Calculated properties

In5Al3P3Sb5 (Pm) | DFT-r2SCAN | calculated band gap: 0.2 eV
TaNbP2 (Pc, monoclinic), (010) surface, 14.1 Å thick film | DFT-HSE06 (remark: doubtful: the step to a band edge, which was taken from another method's bands, may not hold here) | electron affinity: 3.6 eV
Co3ZnSi5 (P3m1, trigonal), Si_Zn^0, cell size N_atoms = 36 | AM05 | density of states within about 0.4 eV of the Fermi level: 0.471 states/eV per atom
Mg4ZnCdO6 (Cm, monoclinic) | DFT-PBEsol | formation energy: -2.2 eV per atom